Computed values

Task: estimate the DFT-r2SCAN result for Cu in place of Si at the coincidence heterointerface of tetragonal WSi2(110) and Si-terminated zinc-blende (3C) SiC(111) (one solute per 0.71 nm² of interface, lattice-matched at 4:9 surface cells with a 0.2° twist, mismatch strain of -1.7% and -2.5% taken up by SiC) (remark: not checked against measurements; an idealized interface, with no sites tried inside the SiC).
Answer: free-surface segregation energy (substitutional, bulk WSi2 reference, solute on the WSi2 fracture face, negative = binding) -0.43 eV

Task: estimate the DFT-r2SCAN result for Ti substituting for W at the (211) twin boundary in C11b WSi2 (solute coverage of one atom per 0.85 nm²) (remark: not checked against measurements).
Answer: E_seg^FS (substitutional in bulk WSi2 → lowest-energy site on either fracture surface, negative = bound) -0.59 eV

Task: estimate the DFT-r2SCAN result for Ru-for-W substitution at the CSL interface of tetragonal WSi2(110) and TiN(111) (Ti-terminated) (one solute per 0.71 nm² of interface, lattice-matched at 4:9 surface cells with a 0.2° twist, mismatch strain of 1.2% and 0.4% taken up by TiN) (remark: not checked against measurements; an idealized interface, with no sites tried inside the TiN; the conductor would break within itself first).
Answer: free-surface segregation energy (substitutional, bulk WSi2 reference, solute on the WSi2 fracture face, negative = binding) -2.24 eV

Q: What does DFT-r2SCAN give for Al substituting for W at the coincidence interface of tetragonal WSi2(110) with Ta-terminated WC-type TaN(0001) (one solute atom per 0.71 nm², matched at 4:9 surface cells, rotated by 0.2°, TaN strained by 3.1% and 2.3%) (remark: not checked against measurements; an idealized interface, with no sites tried inside the TaN; the host has moments that may be an artifact; the conductor would break within itself first)?
A: The energy change on moving a substitutional solute atom from bulk WSi2 to the TaN fracture surface is -2.93 eV.